DFT results

According to transition-state theory on optB88-vdW//r²SCAN+rVV10 (no better than guessing on published processes), the initial uptake of bis(2,4-dimethylpentadienyl)ruthenium after the inhibitor bis(dimethylamino)dimethylsilane (100 Pa; a layer with a one-molecule gap in each cell wherever it stays) on Ru(0001) (bare) against a-Si3N4 terminated by NH2 at 4.3 per nm² and NH at 4.3 per nm² (precursor at 10 Pa) (remark: r2SCAN+rVV10 missed its lab check on sticking probabilities; first steps on ideal surfaces, not a film's selectivity; one patch of a glass that a learned potential made; the slab has a lower form; this approach missed its lab check on selectivity; uptake on Ru(0001) may be too high) has a log10 of the ratio of the uptake rate on Ru(0001) to that on Si3N4 at 150 °C of 10.4, a log10 of the ratio of the uptake rate on Ru(0001) to that on Si3N4 at 250 °C of 7.9 and a log10 of the ratio of the uptake rate on Ru(0001) to that on Si3N4 at 350 °C of 6.0.